We ran MACE-MPA-0 (machine-learned potential) on Ge₃Si (space group No. 8) and found that its mean atomic volume is 22.5 Å³/atom.